First-principles data

Compound & Symmetry & Case & Functional & Remark & Result \\
\hline
vacuum-separated HfO$_{2}$ (111) slab containing 5 cation planes and constructed from the non-centrosymmetric orthorhombic structure (space group Pca2_1) & - & polar direction c, 45 Å² surface cell with 1 H⁺ attached to the negative face and 1 F⁻ to the positive face & LDA on r²SCAN+rVV10 geometries & not checked against measurements; sensitive to the arrangement of H & vacuum level difference between the polar faces (positive minus negative) 1.36 eV \\
carborundum (SiC) & P6$_{3}$mc & 4H, biaxial tension, ε$_{xx}$ = ε$_{yy}$, σ$_{zz}$ = 0, z ⊥ (10-10) & r2SCAN & past the first instability in r2SCAN & in-plane normal stress component parallel to [-12-10] at the stress maximum (positive if tensile) 49.2 GPa; in-plane normal stress component orthogonal to [-12-10] at the stress maximum (positive if tensile) 45.0 GPa; smallest silicon–carbon separation at maximum stress between atoms that were neighbours at zero strain 1.88 Å; longest Si-C distance at maximum stress among pairs that are neighbours in the undeformed lattice 2.33 Å \\
aqueous reaction Si(NH$_{2}$)$_{2}$F-NHSiH$_{3}$ + OH⁻ (Si–N scission, SiN_x cluster model) & - & microsolvated by 4 extra waters, 1 mol/L etchant, associative route & LC-ωPBE-D3(BJ)/SMD//B3LYP-D4 & this method missed its lab check; the change with temperature is unreliable; ωB97M-V's Si-N barriers are far below those from measured etch rates & base-10 logarithm of the per-bond Eyring rate in s⁻¹ at 80 °C and an etchant concentration of 1 mol L⁻¹ 2.8 \\
gas-phase dissociative electron attachment e⁻ + IrCp(CO)(SMe2) → IrCp(SMe2)⁻ + CO & - & - & B2GP-PLYP-D3(BJ)//ωB97X-D3(BJ) & not checked against measurements & E$_{th}$ (thermochemical, 0 K) 2.41 eV \\
second intermediate in the aqueous cleavage of the Si-N bond of SiH(OH)2-NHSiH3 (a cluster model of silicon nitride) by F⁻ & - & 3 further explicit waters, etchant at 1 mol/L, associative path; at this point: adduct & B3LYP-D4/C-PCM & - & Si–N_LG distance (LG: leaving group) 2.057 Å; silicon–fluorine distance in the new bond 1.716 Å; angle θ between the newly formed bond and the bond to the leaving group (LG) 174 ° \\
reaction Si(CH3)3(N(C(CH3)(NCH(CH3)2))(CH(CH3)2))* → iPr-amd* + Si(CH3)3* on Co(0001) & - & iPr-amd: N,N'-diisopropylacetamidinate & harmonic transition-state theory on rev-vdW-DF2 & this method missed its lab check on barriers & 200 °C forward rate constant, log10(k/s⁻¹) -3.9; 300 °C forward rate constant, log10(k/s⁻¹) -1.4; 400 °C forward rate constant, log10(k/s⁻¹) 0.4; lg(k$_{rev}$/s⁻¹) at 300 °C, site-normalised, unit coverages -11.3; common logarithm of the reaction probability per molecule striking the surface from the gas at 300 °C -11.5 \\
a-InGaZnO (In:Ga:Zn = 2:2:1) & - & In atom (neighbours O at 2.12, 2.13, 2.18, 2.20 and 2.34 Å; H at 1.86 Å; nearest metal In at 3.04 Å; 1.86 Å from the defect) at interstitial H (charge -1; as H on metal; nearest metals In at 1.9 Å, In at 2.0 Å, Ga at 2.6 Å, Ga at 3.1 Å and In at 3.1 Å) & r2SCAN & such values missed their lab check, which had only other elements; a learned potential made the glass; usually not the lowest form at this charge & ¹¹⁵In quadrupolar coupling constant C_Q -120 MHz; quadrupolar asymmetry 0.36 \\
gaseous NS & - & name: nitrogen monosulfide & ωB97X-D3(BJ) & - & zero-point energy 0.082 eV; harmonic vibrational wavenumber 1321 1/cm \\
polar Pca2₁ orthorhombic Hf$_{0.5}$Zr$_{0.5}$O$_{2}$ & - & epitaxially strained to the (001) plane of the polar phase at -3% biaxial strain, in its own lowest-energy orientation, single Hf$_{16}$Zr$_{16}$O$_{64}$ SQS & r²SCAN+rVV10 & not checked against measurements & smallest of the three pseudocubic lattice parameters 4.889 Å; intermediate axis length of the pseudocubic unit cell 5.093 Å; longest pseudocubic lattice parameter 5.305 Å \\
an N dangling bond (backed by three Ga) with O in place of the N near the interface of SiO2 on the polar faces of Al0.25Ga0.75N & - & 1.1 Å into the Al0.25Ga0.75N from interface 2, the N face, (000-1), of Al0.25Ga0.75N against SiO2 & HSE06 & one site in one model; not checked against measurements & passivation reaction energy (negative if exothermic) exchanging atoms with O2 molecules and N2 molecules (Fermi level at mid-gap of Al0.25Ga0.75N) -4.38 eV \\
an isolated pair of neutral W and Pt atoms & - & lowest electronic state found, relative to the separate atoms & scalar-relativistic ωB97M-V & not checked against measurements; lacks spin-orbit coupling, which matters here & V(r = 1.8 Å) 1.634 eV; V(r = 2 Å) -2.055 eV; V(r = 2.2 Å) -3.181 eV \\
a-In-Zn-O (cation ratio In:Zn = 5:1) & - & O atom (bonded to 4 In at 2.18 to 2.50 Å), quenched, defect-free, sample ID 2 & HSE06 on r²SCAN geometries & such values missed their lab check; a learned potential made the glass & electric quadrupole coupling constant C_Q of the O-17 nucleus 4.68 MHz \\